Calculated properties

* reaction of Si(CH3)3(NHSiF3) with HF in water to give Si(CH3)3(NH2) and SiF4, 1 M undissociated species in pure water, implicit solvent only: r2SCAN-D4/SMD//B3LYP-D4 (remark: checked against only a few measurements; the continuum hydrates HF too weakly) Gibbs energy of reaction at 25 °C -36.9 kJ/mol
* conversion of Sc(OH)2(NHScF(OH)(H2O))(H2O) into Sc(OH)2(NH2)(H2O) and ScF(OH)2(H2O) by reaction with H2O in water, 1 M undissociated species in pure water, implicit solvent only: ωB97M-V/SMD//B3LYP-D4 (remark: checked against only a few measurements) Gibbs energy of reaction at 25 °C -49.1 kJ/mol, electronic energy of reaction -22.8 kJ/mol
* reaction of H2O with GeF3(NH2) in water to give NH3 and GeF3(OH), 1 M undissociated species in pure water, implicit solvent only: PBE0-D3(BJ)/SMD//B3LYP-D4 (remark: checked against only a few measurements) Gibbs energy of reaction at 25 °C -1.3 kJ/mol
* reaction of NH2OH with GeH2(OH)(GeH3) in water to give GeH2(OH)(ONH2) and GeH4, 1 M undissociated species in pure water, implicit solvent only: LC-ωPBE-D3(BJ)/SMD//B3LYP-D4 (remark: checked against only a few measurements) Gibbs energy of reaction at 25 °C -5.7 kJ/mol
* reaction H2O + In(NH2)2(NH3)(NHIn(NH2)2(NH3)) → In(OH)(NH2)2(NH3) + In(NH2)3(NH3) in aqueous solution, 1 M undissociated species in pure water, implicit solvent only: LC-ωPBE-D3(BJ)/SMD//B3LYP-D4 (remark: checked against only a few measurements) Gibbs energy of reaction at 25 °C -19.7 kJ/mol
* SiF2(OH)(CH3) + H3PO4 reaction leading to CH4 + SiF2(OH)(OP(O)(OH)2) in an aqueous medium, 1 M undissociated species in pure water, implicit solvent only: PBE0-D3(BJ)/SMD//B3LYP-D4 (remark: checked against only a few measurements) Gibbs energy of reaction at 25 °C -61.8 kJ/mol
* the aqueous reaction HOCl + SiH2(OH)(SiH3) → HCl + SiH2(OH)(OSiH3), undissociated molecules at 1 mol/L in pure water, no explicit solvent: ωB97M-V/SMD//B3LYP-D4 (remark: checked against only a few measurements) Gibbs energy of reaction at 25 °C -452.2 kJ/mol, electronic energy of reaction -458.6 kJ/mol
* the aqueous reaction HCl + AlCl2(NH2)(H2O) → NH3 + AlCl3(H2O), undissociated molecules at 1 mol/L in pure water, no explicit solvent: r2SCAN-D4/SMD//B3LYP-D4 (remark: checked against only a few measurements) Gibbs energy of reaction at 25 °C 8.9 kJ/mol
* the aqueous reaction CH3C(O)OOH + SiF3(Si(GeH3)2(SiH3)) → CH3COOH + SiF3(OSi(GeH3)2(SiH3)), undissociated molecules at 1 mol/L in pure water, no explicit solvent: PBE0-D3(BJ)/SMD//B3LYP-D4 (remark: checked against only a few measurements) Gibbs energy of reaction at 25 °C -477.7 kJ/mol
* transformation of SiF3(OHf(OH)3) into SiF3(OP(O)(OH)2) by aqueous H3PO4 with release of Hf(OH)4, 1 M undissociated species in pure water, implicit solvent only: DLPNO-CCSD(T)/CBS//B3LYP-D4 plus ωB97M-V/SMD solvation (remark: checked against only a few measurements) Gibbs energy of reaction at 25 °C 52.2 kJ/mol
* reaction of HBr with AlCl2(AsH2)(H2O) in water to give AsH3 and AlBrCl2(H2O), 1 M undissociated species in pure water, implicit solvent only: DLPNO-CCSD(T)/CBS//B3LYP-D4 plus ωB97M-V/SMD solvation (remark: checked against only a few measurements) Gibbs energy of reaction at 25 °C -106.6 kJ/mol
* reaction H2O + Hf(OH)3(OHfF2(OH)) → HfF2(OH)2 + Hf(OH)4 in aqueous solution, 1 M undissociated species in pure water, implicit solvent only: LC-ωPBE-D3(BJ)/SMD//B3LYP-D4 (remark: checked against only a few measurements) Gibbs energy of reaction at 25 °C 3.9 kJ/mol
* reaction of HF with SiF3(SiH2PH2) in water to give SiF4 and SiH3(PH2), 1 M undissociated species in pure water, implicit solvent only: ωB97M-V/C-PCM//B3LYP-D4 (remark: checked against only a few measurements) Gibbs energy of reaction at 25 °C -132.8 kJ/mol
* aqueous reaction S(O)2(OH)(OOH) + H16Si10 (SMILES [SiH2]1[SiH]2[SiH2][SiH]3[SiH2][SiH]1[SiH2][SiH]([SiH2]2)[SiH2]3) → H2SO4 + H16OSi10 (SMILES O[Si]12[SiH2][SiH]3[SiH2][SiH]([SiH2][SiH]([SiH2]3)[SiH2]1)[SiH2]2), 1 M undissociated species in pure water, implicit solvent only: ωB97M-V/C-PCM//B3LYP-D4 (remark: checked against only a few measurements) Gibbs energy of reaction at 25 °C -413.5 kJ/mol
* reaction of SiF3(SiF3) with H2O2 in water to give SiF3(OSiF3) and H2O, 1 M undissociated species in pure water, implicit solvent only: LC-ωPBE-D3(BJ)/SMD//B3LYP-D4 (remark: checked against only a few measurements) Gibbs energy of reaction at 25 °C -570.4 kJ/mol
* the aqueous reaction S(O)2(OH)(OOH) + SiH(GeH3)3 → H2SO4 + Si(OH)(GeH3)3, undissociated molecules at 1 mol/L in pure water, no explicit solvent: PBE0-D3(BJ)/SMD//B3LYP-D4 (remark: checked against only a few measurements) Gibbs energy of reaction at 25 °C -412.2 kJ/mol
* reaction of SiH(CH3)2(OSiH3) with HF in water to give SiHF(CH3)2 and SiH3(OH), 1 M undissociated species in pure water, implicit solvent only: ωB97M-V/C-PCM//B3LYP-D4 (remark: checked against only a few measurements) Gibbs energy of reaction at 25 °C -30.4 kJ/mol
* reaction of NH2OH with GeH3(GeH3) in water to give GeH2(GeH3)(ONH2) and H2, 1 M undissociated species in pure water, implicit solvent only: r2SCAN-D4/SMD//B3LYP-D4 (remark: checked against only a few measurements) Gibbs energy of reaction at 25 °C 5.4 kJ/mol
* conversion of In(OH)2(NHInCl2(H2O))(H2O) into In(OH)2(NH2)(H2O) and InFCl2(H2O) by reaction with HF in water, 1 M undissociated species in pure water, implicit solvent only: DLPNO-CCSD(T)/CBS//B3LYP-D4 plus ωB97M-V/SMD solvation (remark: checked against only a few measurements; the continuum hydrates HF too weakly) Gibbs energy of reaction at 25 °C -23.0 kJ/mol
* reaction of S(O)2(OH)(OOH) with SiH(OSiH3)3 in water to give H2SO4 and Si(OH)(OSiH3)3, 1 M undissociated species in pure water, implicit solvent only: ωB97M-V/C-PCM//B3LYP-D4 (remark: checked against only a few measurements) Gibbs energy of reaction at 25 °C -462.1 kJ/mol
* reaction of HF with Ge(OH)2(GeH3)(OGeH3) in water to give GeH3(OH) and GeF(OH)2(GeH3), 1 M undissociated species in pure water, implicit solvent only: ωB97M-V/C-PCM//B3LYP-D4 (remark: checked against only a few measurements) Gibbs energy of reaction at 25 °C -30.1 kJ/mol
* the aqueous reaction NH2OH + H16Si10 (SMILES [SiH2]1[SiH]2[SiH2][SiH]3[SiH2][SiH]1[SiH2][SiH]([SiH2]2)[SiH2]3) → H17NOSi10 (SMILES NO[Si]12[SiH2][SiH]3[SiH2][SiH]([SiH2][SiH]([SiH2]3)[SiH2]1)[SiH2]2) + H2, undissociated molecules at 1 mol/L in pure water, no explicit solvent: DLPNO-CCSD(T)/CBS//B3LYP-D4 plus ωB97M-V/SMD solvation (remark: checked against only a few measurements) Gibbs energy of reaction at 25 °C -29.0 kJ/mol
* the aqueous reaction H3PO4 + Hf(OH)3(NHHf(OH)3) → P(O)(OH)2(OHf(OH)3) + Hf(OH)3(NH2), undissociated molecules at 1 mol/L in pure water, no explicit solvent: ωB97M-V/SMD//B3LYP-D4 (remark: checked against only a few measurements) Gibbs energy of reaction at 25 °C -89.9 kJ/mol, electronic energy of reaction -87.0 kJ/mol
* aqueous reaction H3PO4 + C6H10O3Si2 (SMILES O[Si](O)(O[SiH3])c1ccccc1) → C6H9O6PSi (SMILES O=P(O)(O)O[Si](O)(O)c1ccccc1) + SiH3(OH), 1 M undissociated species in pure water, implicit solvent only: ωB97M-V/SMD//B3LYP-D4 (remark: checked against only a few measurements) Gibbs energy of reaction at 25 °C 8.2 kJ/mol, electronic energy of reaction 2.3 kJ/mol